DFT results

- B2BaMgO5 (C2, no. 5): r²SCAN electric field gradient Vzz at Ba -8.39 ×10²¹ V/m², quadrupole asymmetry parameter for barium 0.39, absolute value of eQV_zz/h at the barium nucleus 47.9 MHz, frequency of the uppermost Ba NQR line 24.5 MHz, electric field gradient Vzz at Mg 3.84 ×10²¹ V/m², quadrupole asymmetry parameter for magnesium 0.09
- Hf2O13Pb4Sb2 (Imm2, no. 44): r²SCAN electric field gradient Vzz at Hf -12.3 ×10²¹ V/m², quadrupole asymmetry parameter for hafnium 0.73, absolute value of eQV_zz/h at the hafnium nucleus 999 MHz, frequency of the uppermost Hf NQR line 202 MHz, electric field gradient Vzz at Sb 7.84 ×10²¹ V/m², quadrupole asymmetry parameter for antimony 0.12
- B6ClNa3O10 (P212121, no. 19): r²SCAN electric field gradient Vzz at Cl -2.82 ×10²¹ V/m², quadrupole asymmetry parameter for chlorine 0.63, absolute value of eQV_zz/h at the chlorine nucleus 5.56 MHz, frequency of the uppermost Cl NQR line 2.96 MHz
- Al4CdMnSe8 (P-4, no. 81): r2SCAN+rVV10 electric field gradient Vzz at Cd 2.25 ×10²¹ V/m², quadrupole asymmetry parameter for cadmium 0.00, electric field gradient Vzz at Mn 1.82 ×10²¹ V/m², quadrupole asymmetry parameter for manganese 0.00, absolute value of eQV_zz/h at the manganese nucleus 14.5 MHz, frequency of the uppermost Mn NQR line 4.36 MHz
- Zr3PdPt2Al3 (P-62m): r²SCAN electric field gradient Vzz at Zr 5.14 ×10²¹ V/m², quadrupole asymmetry parameter for zirconium 0.68, absolute value of eQV_zz/h at the zirconium nucleus 21.9 MHz, frequency of the uppermost Zr NQR line 6.11 MHz, electric field gradient Vzz at Pd 7.54 ×10²¹ V/m², quadrupole asymmetry parameter for palladium 0.00
- Sc6AgZn3 (P21/m): r²SCAN electric field gradient Vzz at Ag 3.82 ×10²¹ V/m², quadrupole asymmetry parameter for silver 0.60
- FrK2At3 (P-3m1): r2SCAN+rVV10 electric field gradient Vzz at Fr -10.2 ×10²¹ V/m², quadrupole asymmetry parameter for francium 0.00, electric field gradient Vzz at K 0.25 ×10²¹ V/m², quadrupole asymmetry parameter for potassium 0.00, absolute value of eQV_zz/h at the potassium nucleus 0.370 MHz, frequency of the uppermost K NQR line 0.185 MHz
- BaCuNiRh (R3m, no. 160): r²SCAN electric field gradient Vzz at Ba -16.8 ×10²¹ V/m², quadrupole asymmetry parameter for barium 0.00, absolute value of eQV_zz/h at the barium nucleus 95.9 MHz, frequency of the uppermost Ba NQR line 47.9 MHz, electric field gradient Vzz at Ni -5.63 ×10²¹ V/m², quadrupole asymmetry parameter for nickel 0.00
- CdH6K2Os (P-3m1, no. 164): r²SCAN electric field gradient Vzz at H 1.09 ×10²¹ V/m², quadrupole asymmetry parameter for hydrogen 0.14, absolute value of eQV_zz/h at the hydrogen nucleus 0.075 MHz, frequency of the uppermost H NQR line 0.059 MHz
- KO3RhSr (C2/m, no. 12): r²SCAN electric field gradient Vzz at K -1.24 ×10²¹ V/m², quadrupole asymmetry parameter for potassium 0.45, absolute value of eQV_zz/h at the potassium nucleus 1.81 MHz, frequency of the uppermost K NQR line 0.937 MHz, electric field gradient Vzz at Sr 2.04 ×10²¹ V/m², quadrupole asymmetry parameter for strontium 0.30
- Cu14AuAl (Amm2): r²SCAN electric field gradient Vzz at Al 0.57 ×10²¹ V/m², quadrupole asymmetry parameter for aluminum 0.59, absolute value of eQV_zz/h at the aluminum nucleus 2.02 MHz, frequency of the uppermost Al NQR line 0.572 MHz
- Am2IO2 (C2/m, no. 12): r²SCAN electric field gradient Vzz at I 6.70 ×10²¹ V/m², quadrupole asymmetry parameter for iodine 0.42, absolute value of eQV_zz/h at the iodine nucleus 112 MHz, frequency of the uppermost I NQR line 32.4 MHz
- TiZn13 (C2/m, no. 12): r²SCAN electric field gradient Vzz at Ti -2.17 ×10²¹ V/m², quadrupole asymmetry parameter for titanium 0.44, absolute value of eQV_zz/h at the titanium nucleus 12.9 MHz, frequency of the uppermost Ti NQR line 2.72 MHz
- Pd5CuIn2 (Pbam): r²SCAN electric field gradient Vzz at Cu -2.35 ×10²¹ V/m², quadrupole asymmetry parameter for copper 0.64, absolute value of eQV_zz/h at the copper nucleus 12.5 MHz, frequency of the uppermost Cu NQR line 6.66 MHz, electric field gradient Vzz at In 1.43 ×10²¹ V/m², quadrupole asymmetry parameter for indium 0.31
- C10H22MnN4O16P4 (P-1, no. 2): r2SCAN+U+rVV10 electric field gradient Vzz at Mn 2.96 ×10²¹ V/m², quadrupole asymmetry parameter for manganese 0.91, absolute value of eQV_zz/h at the manganese nucleus 23.6 MHz, frequency of the uppermost Mn NQR line 6.34 MHz
- CsNi2S3 (P-3m1): r²SCAN electric field gradient Vzz at Cs -6.77 ×10²¹ V/m², quadrupole asymmetry parameter for cesium 0.00, absolute value of eQV_zz/h at the cesium nucleus 0.562 MHz, frequency of the uppermost Cs NQR line 0.120 MHz, electric field gradient Vzz at S -4.10 ×10²¹ V/m², quadrupole asymmetry parameter for sulfur 0.61
- GeMg2Ni3 (P63/mmc, no. 194): r²SCAN electric field gradient Vzz at Mg -0.95 ×10²¹ V/m², quadrupole asymmetry parameter for magnesium 0.00, absolute value of eQV_zz/h at the magnesium nucleus 4.57 MHz, frequency of the uppermost Mg NQR line 1.37 MHz, electric field gradient Vzz at Ni -2.38 ×10²¹ V/m², quadrupole asymmetry parameter for nickel 0.70
- Br6CaCsY (P-31c, no. 163): r2SCAN+rVV10 electric field gradient Vzz at Cs -1.95 ×10²¹ V/m², quadrupole asymmetry parameter for cesium 0.00, absolute value of eQV_zz/h at the cesium nucleus 0.162 MHz, frequency of the uppermost Cs NQR line 0.035 MHz, electric field gradient Vzz at Ca -0.022 ×10²¹ V/m², quadrupole asymmetry parameter for calcium 0.00
- BaBSe3 (C2/m): r2SCAN+rVV10 electric field gradient Vzz at Ba -7.19 ×10²¹ V/m², quadrupole asymmetry parameter for barium 0.48, absolute value of eQV_zz/h at the barium nucleus 41.1 MHz, frequency of the uppermost Ba NQR line 21.3 MHz, electric field gradient Vzz at B 2.11 ×10²¹ V/m², quadrupole asymmetry parameter for boron 0.51
- B12H12IRb3 (R-3m, no. 166): r²SCAN electric field gradient Vzz at Rb -3.56 ×10²¹ V/m², quadrupole asymmetry parameter for rubidium 0.30, absolute value of eQV_zz/h at the rubidium nucleus 11.5 MHz, frequency of the uppermost Rb NQR line 5.83 MHz, electric field gradient Vzz at I -2.84 ×10²¹ V/m², quadrupole asymmetry parameter for iodine 0.00
- AlN2Ti4Zn (P-6m2, no. 187): r²SCAN electric field gradient Vzz at Zn -9.76 ×10²¹ V/m², quadrupole asymmetry parameter for zinc 0.00, absolute value of eQV_zz/h at the zinc nucleus 28.8 MHz, frequency of the uppermost Zn NQR line 8.64 MHz, electric field gradient Vzz at Al -4.15 ×10²¹ V/m², quadrupole asymmetry parameter for aluminum 0.00
- CdLi2P2Zn (R3m, no. 160): r²SCAN electric field gradient Vzz at Cd 0.177 ×10²¹ V/m², quadrupole asymmetry parameter for cadmium 0.00, electric field gradient Vzz at Zn -1.15 ×10²¹ V/m², quadrupole asymmetry parameter for zinc 0.00, absolute value of eQV_zz/h at the zinc nucleus 3.40 MHz, frequency of the uppermost Zn NQR line 1.02 MHz
- F8NiSr2 (C2/m, no. 12): r2SCAN+U electric field gradient Vzz at Sr 9.95 ×10²¹ V/m², quadrupole asymmetry parameter for strontium 0.21, absolute value of eQV_zz/h at the strontium nucleus 73.4 MHz, frequency of the uppermost Sr NQR line 12.2 MHz, electric field gradient Vzz at Ni -5.61 ×10²¹ V/m², quadrupole asymmetry parameter for nickel 0.07
- C6H4Cl2 (P21/c, no. 14): r2SCAN+rVV10 electric field gradient Vzz at Cl 34.7 ×10²¹ V/m², quadrupole asymmetry parameter for chlorine 0.09, absolute value of eQV_zz/h at the chlorine nucleus 68.5 MHz, frequency of the uppermost Cl NQR line 34.3 MHz